At the r²SCANh level, rhombohedral Ti15GeS32 (R-3m, no. 166) shows an enthalpy of formation of -1.43 eV per atom.